First-principles data

| Compound | Space group | Case | Theory | Remark | Result |
|---|---|---|---|---|---|
| FeVNb | Imma, no. 74 | +2.4% biaxial strain in the (010) plane | r²SCAN | doubtful | density of states within about 0.2 eV of the Fermi energy 0.834 states/eV per atom; spin polarization near EF 27.12 %; largest atomic spin magnetic moment 2.078 μ_B; E_strained − E_unstrained -65.76 meV/atom; average in-plane stress (σxx + σyy)/2 (tensile > 0) -2.188 GPa |
| Al7Ag | P4/mmm, no. 123 | - | TPSS | doubtful | density of states within about 0.2 eV of the Fermi energy 0.377 states/eV per atom |
| BaSrSc4In2Ga2 | Amm2 | - | GGA-PBEsol | - | density of states within about 0.2 eV of the Fermi energy 1.203 states/eV per atom; shear modulus (VRH average) 22.18 GPa; Young's modulus E in the Hill approximation 57.58 GPa; VRH Poisson's ratio 0.298; longitudinal sound velocity vl (polycrystalline) 4.028 km/s; transverse wave speed cT in a polycrystalline solid 2.161 km/s |
| In2PdLaSi | Imm2, no. 44 | - | HSE | - | density of states within about 0.2 eV of the Fermi energy 0.196 states/eV per atom |
| CeSH | P63/mmc | - | MGGAC | - | density of states within about 0.2 eV of the Fermi energy 1.622 states/eV per atom; spin polarization near EF 99.58 %; largest atomic spin magnetic moment 0.978 μ_B |
| δ-WN | P-6m2, no. 187 | +1.5% shear strain between [0001] and [1-100] | optB86b-vdW | - | density of states within about 0.2 eV of the Fermi energy 0.514 states/eV per atom; Fermi-surface average of vF 7.053 10⁵ m/s; E_strained − E_unstrained 0.871 meV/atom; τ 1.876 GPa |
| GaNi8 | I4/mmm, no. 139 | - | r²SCAN+rVV10 | - | density of states within about 0.2 eV of the Fermi energy 1.000 states/eV per atom; spin polarization near EF -62.65 %; largest atomic spin magnetic moment 0.606 μ_B |
| SnAgZn2Pd4 | P4/mmm, no. 123 | - | HSE | - | density of states within about 0.2 eV of the Fermi energy 0.313 states/eV per atom |
| W | P6/mmm | - | GGA-PBEsol | - | density of states within about 0.2 eV of the Fermi energy 1.321 states/eV per atom; Fermi-surface average of vF 3.591 10⁵ m/s |
| TaSi2 | Cmcm, no. 63 | - | DFT-LDA | - | density of states within about 0.2 eV of the Fermi energy 0.404 states/eV per atom |
| NiPtMo2 | Pmmm, no. 47 | - | SCAN | - | density of states within about 0.2 eV of the Fermi energy 0.747 states/eV per atom; Fermi-surface average of vF 3.755 10⁵ m/s |
| Cu2LaMgGe2 | P-3m1, no. 164 | on the lattice of MgLaPd2Ge2 | SCAN | - | density of states within about 0.2 eV of the Fermi energy 0.379 states/eV per atom |
| PtAg | P-3m1 | - | r²SCAN | - | density of states within about 0.2 eV of the Fermi energy 0.571 states/eV per atom; Fermi-surface average of vF 6.319 10⁵ m/s; intraband plasma frequency ωp (isotropic average) 6.787 eV; bare in-plane plasma frequency ωp,ab 7.370 eV; c-axis unscreened plasma energy 5.438 eV; bulk resistivity × MFP, directional mean 8.634 10⁻¹⁶ Ω m² |
| GaTaHfC | P-3m1, no. 164 | - | GGA-PBEsol | - | density of states within about 0.2 eV of the Fermi energy 0.279 states/eV per atom |
| Heusler FeCo2Ge | Fm-3m | - | MS-PBEl | - | density of states within about 0.2 eV of the Fermi energy 0.287 states/eV per atom; Fermi-surface average of vF 5.666 10⁵ m/s; spin polarization near EF 11.13 %; largest atomic spin magnetic moment 3.048 μ_B |
| Ba2Cd2P2O | I4/mmm | - | DFT-LDA | - | density of states within about 0.2 eV of the Fermi energy 0.134 states/eV per atom |